DFT results

[r2SCAN] AgF3Mg (R-3c): density = 5.27 g/cc
[r²SCAN+U] CrVO4 (chromium orthovanadate) (P2/c): density = 4.81 g/cc
[r2SCAN] CaNb2F11 (Ibam): density = 3.63 g/cc
[r2SCAN] CoPt5 (Amm2): density = 19.1 g/cc
[r2SCAN] HfP2O7 (hafnium pyrophosphate) (Pnnm): density = 3.78 g/cc; vs measured: HfP2O7 (Pa-3): density = 4.278 g/cm³ (X-ray)
[r²SCAN+rVV10] Ag3Bi4MgSr2 (P-4m2): density = 7.94 g/cc
[r²SCAN+rVV10] Ag3SbTe4 (C2/m): density = 7.58 g/cc
[r2SCAN] CaK4O14Si4U (P-4n2): density = 3.48 g/cc